Calculations on the NiMnSb(111) (F-43m)/MnPt(110) (P4/mmm) interface with r2SCAN+rVV10 yield a separation work of 3.21 J m⁻², a shortest interatomic distance across the interface of 2.44 Å and a CPD of -0.56 eV.

Calculations on Cu$_2$WS$_4$(001) (I-42m) on AlSb(100) (F-43m) with r2SCAN+rVV10 with HSE06 band edges yield a valence band offset of Cu$_2$WS$_4$ with respect to AlSb of -1.78 eV and a conduction band offset of Cu$_2$WS$_4$ with respect to AlSb of -1.03 eV.

With r2SCAN, we obtain for a Hf$_2$Si contact to Si(111), with F segregation an interface energy of -0.23 J m⁻².

Calculations on the CaZrO$_3$–Ba$_{0.5}$Sr$_{0.5}$Sn$_{0.75}$Ge$_{0.25}$O$_3$ heterointerface, coherently strained to (001)-oriented CaZrO$_3$ with a dielectric-dependent hybrid with spin–orbit coupling (remark: this method failed a lab check: barrier for electrons) yield a conduction band offset of Ba$_{0.5}$Sr$_{0.5}$Sn$_{0.75}$Ge$_{0.25}$O$_3$ with respect to CaZrO$_3$ of -2.933 eV.

Calculations on a CoGa contact to c-BN(001) with r2SCAN with HSE06 band edges (remark: this method failed its lab check) yield an electron Schottky barrier of 3.09 eV and a hole Schottky barrier of 2.70 eV.

With r2SCAN with HSE06 band edges, we obtain for a crystalline TiZrC$_2$ gate on Al$_2$O$_3$, with 7 interfacial O atoms per nm² (remark: a learned potential made the glass; doubtful) a hole Schottky barrier of 4.114 eV.

Calculations on the Ba$_3$Nb$_2$O$_8$(0001) (R-3m)/ZnGa$_2$O$_4$(111) (Fd-3m) interface with r2SCAN+rVV10 yield a separation work of 2.19 J m⁻², a shortest interatomic distance across the interface of 1.92 Å and an interface dipole of -2.40 eV.

Calculations on the W$_2$C(101) (Pbcn)/YSi$_2$(11-20) (P6/mmm) interface with r2SCAN+rVV10 yield a separation work of 3.55 J m⁻², a shortest interatomic distance across the interface of 2.49 Å and a CPD of 0.52 eV.

With r2SCAN+rVV10, we obtain for the ScAl$_3$(100) (Pm-3m)/ZrSiO$_4$(110) (I4$_1$/amd) interface (remark: this method failed a lab check: work of separation) a separation work of 1.29 J m⁻².

With r2SCAN, we obtain for a largely disordered Pt$_3$La gate on ZrO$_2$, with 4.5 interfacial O atoms per nm² (remark: a learned potential made the glass; this method failed its lab check) an effective workfunction Φ$_{eff}$ of 4.651 eV.

Calculations on the Nd$_2$O$_3$/Si interface with dielectric-dependent PBE0 (remark: a learned potential made the glass; this method failed its lab check; 4f levels left out) yield a calculated band gap of the dielectric of 4.952 eV.

Calculations on Fe(110)/polar orthorhombic hafnia-structured ZrO$_2$(110) with r2SCAN+rVV10 yield an interfacial distance of 1.78 Å.

Calculations on the ScRh$_3$(111) (Pm-3m)/PtS$_2$(0001) (P-3m1) interface with r2SCAN+rVV10 yield a shortest interatomic distance across the interface of 2.28 Å and an interface dipole of -1.08 eV.

With r2SCAN with HSE06 band edges, we obtain for a TaIr contact to α-Ga$_2$O$_3$(0001) (remark: this method failed its lab check) an electron Schottky barrier of 0.38 eV and a hole Schottky barrier of 4.25 eV.

Calculations on the Hf$_{0.4}$Zr$_{0.6}$O$_2$/1L-MoS$_2$ interface with dielectric-dependent PBE0 (remark: a learned potential made the glass; this method failed its lab check) yield a calculated band gap of the dielectric of 5.633 eV.

With r2SCAN+rVV10 with HSE06 band edges, we obtain for 1L-antimonene in contact with Hf(0001) (remark: this method failed a lab check: a barrier's change between two contacts, against spectra) an electron Schottky barrier of 0.756 eV and a hole Schottky barrier of 0.714 eV.

With r2SCAN with HSE06 band edges, we obtain for GdSi on Si(001), with segregated Ga (remark: this method failed its lab check; 4f levels left out) an electron Schottky barrier of 0.44 eV and a hole Schottky barrier of 0.68 eV.

Calculations on Ag(111) on ZrO2(−111) (baddeleyite structure) with r2SCAN+rVV10 yield an interfacial distance of 2.07 Å.

With r2SCAN+rVV10, we obtain for the AgInS$_2$(110) (I-42d)/WS$_2$(0001) (P6$_3$/mmc) interface a separation work of 0.24 J m⁻², a shortest interatomic distance across the interface of 3.12 Å and an interface dipole of 0.10 eV.

Calculations on an Y contact to ZnSe(001) with r2SCAN with HSE06 band edges (remark: this method failed a lab check: a barrier's change between two contacts on one III–V crystal; this method failed a lab check: a barrier's change between two nitrides or other such compounds on Si or Ge) yield an electron Schottky barrier of 0.16 eV and a hole Schottky barrier of 2.13 eV.

With r2SCAN+rVV10, we obtain for Fm-3m ThGe(100) on P4/mbm Nb3B2(110) a separation work of 3.13 J m⁻², a shortest interatomic distance across the interface of 2.41 Å and a CPD of -0.88 eV.

Calculations on Au(001)/Ni$_2$Si(100) with r2SCAN+rVV10 yield an ideal work of separation (W$_{sep}$) of 2.66 J m⁻², a W$_{ad}$ (capped at 2γ_metal) of 2.66 J m⁻² and an interfacial distance of 1.74 Å.

With r2SCAN+rVV10, we obtain for the Bi(0001) (R-3m)/BeTe(110) (F-43m) interface a shortest interatomic distance across the interface of 2.97 Å and an interface dipole of -0.10 eV.

Calculations on a crystalline Nb$_3$VC$_4$ gate on Al$_2$O$_3$, with 4.5 interfacial O atoms per nm² with r2SCAN with HSE06 band edges (remark: a learned potential made the glass; doubtful) yield a hole Schottky barrier of 4.235 eV.

Calculations on Al_Si substitutional impurity at the NiSi$_2$(001)∥Si(001) interface (at a coverage of 1.69 × 10¹⁴ atoms cm⁻²) with HSE06 (remark: the reference site may not be converged; an idealized interface; the same calculation in r2SCAN failed its lab check) yield a segregation energy relative to bulk silicon of -1.92 eV, an energy to transfer the dopant from the NiSi$_2$ interior to the interface of 0.18 eV and a ΔE for impurity transfer (bulk Si → bulk NiSi$_2$) of -2.11 eV.

With r2SCAN+rVV10, we obtain for the In$_4$Sn$_3$O$_{12}$(001) (P-1)/HfO$_2$(100) (P4$_2$/nmc) interface a separation work of 1.95 J m⁻², a shortest interatomic distance across the interface of 2.00 Å and an interface dipole of 0.48 eV.

Calculations on SiO2 on Si(001), model with a dimer with r2SCAN+rVV10 (remark: not checked against measurements) yield an out-of-plane electronic dielectric constant of the film of 2.09.

Calculations on the RuAl(100) (Pm-3m)/Sb$_2$Se$_3$(100) (Pnma) interface with r2SCAN+rVV10 yield a shortest interatomic distance across the interface of 2.38 Å and an interface dipole of 0.14 eV.

Calculations on a Hf$_2$Si contact to Si(001), with P segregation with r2SCAN with HSE06 band edges (remark: this method failed its lab check) yield an electron Schottky barrier of 0.36 eV and a hole Schottky barrier of 0.76 eV.

With r2SCAN+rVV10 with HSE06 band edges, we obtain for monolayer α-In2Se3 (octahedral In down) on ZrSiSe (remark: this method failed a lab check: a barrier's change between two contacts, against spectra) an electron Schottky barrier of -0.123 eV and a hole Schottky barrier of 1.66 eV.

Calculations on a Hf$_3$Si$_2$ contact to diamond(001) with r2SCAN yield an interface energy of 3.46 J m⁻².

Calculations on the Na0.5K0.5NbO3–Bi0.5La0.5ScO3 heterointerface, coherently strained to (001)-oriented Na0.5K0.5NbO3 with a dielectric-dependent hybrid with spin–orbit coupling (remark: this method failed a lab check: barrier for electrons) yield a conduction band offset of Bi0.5La0.5ScO3 with respect to Na0.5K0.5NbO3 of 1.613 eV.